Calculated properties

According to r²SCAN, a film, in (10-10) orientation, of Rh2Cr (about 12 Å thick, with Pt for the outermost Rh) has a net magnetic moment μ of 0.74 Bohr magnetons per atom. At the SCAN level, the (11-20) surface of SrLaAsS in R3m (6.5 Å film) shows an ionization potential (IP) of 3.54 eV. At the WC level, Cu at the Au position (Cu_Au) in Au12Ge in Im-3 (1 in 24) (remark: doubtful: it includes the strain energy of another functional's geometry) shows a ΔE_sub of 0.09 eV. At the r2SCAN+SOC level, a neutral C interstitial in Ba5InAl5 in P-6m2 (33-atom cell, from the pure elements) (remark: doubtful: it includes the strain energy of another functional's geometry) shows a defect formation enthalpy ΔHf of 1.27 eV. At the HSE06 level, a (010) slab of K2HSBr in P21/m (12.0 Å film) shows a slab thickness between the outermost nuclei of 10.66 Å and a minimum interatomic distance of 1.343 Å. At the PBEsol level, Ir2Mo in I41/amd shows a formation enthalpy of -0.28 eV per atom. According to PBEsol, a (010) slab of FeLa3C3 in Cmcm (10.6 Å film) has a mean nearest-neighbour (NN) spacing of 2.119 Å, a slab thickness between the outermost nuclei of 8.728 Å and a minimum interatomic distance of 1.771 Å. According to PET-OMat-S (machine-learned potential), Ni substituting for Cd in CdSiP2 in I-42d (1 in 10) has a ΔE_sub of 0.47 eV. At the r²SCAN level, NbPd14Ag in P4/mmm shows a length of lattice vector a of 5.594 Å and a lattice constant c of 7.748 Å. According to HSE06, a (100) slab of RuTi2 in I4/mmm (4.6 Å film) has a computed bandgap energy of 0.00 eV. According to r²SCAN, BaCu2InSe3S in Cm has a density of states within about 0.4 eV of the Fermi energy of 0.328 states/eV per atom and a mixing energy relative to BaCu2InS4 and BaCu2InSe4 in the I-42m structure of 4.131 meV per atom. At the r2SCAN+SOC level, a (010) slab of TiCuTlTe3 in P21/m (5.8 Å film) (remark: doubtful: it includes the strain energy of another functional's geometry) shows a surface energy σ of 0.40 J/m^2. At the r²SCAN level, a (100) slab of SnCu2Au2Sb in I4mm (8.3 Å film) shows a mean nearest-neighbour (NN) spacing of 2.633 Å, a slab thickness between the outermost nuclei of 6.517 Å and a minimum interatomic distance of 2.591 Å. According to BLYP, Rh at the Ru position (Rh_Ru) in modified-fluorite ruthenium dioxide (1 in 8) (remark: doubtful: it includes the strain energy of another functional's geometry) has a ΔE_sub of 0.53 eV. According to HISS+SOC, a (010) slab of Pb3TeO4I2 in Amm2 (11.4 Å film) (remark: doubtful: it includes the strain energy of another functional's geometry) has a surface energy σ of 0.33 J/m^2. According to HSE12s, a (100) slab of ZrNi2Ge2 in I4/mmm (3.8 Å film) has a computed bandgap energy of 0.00 eV.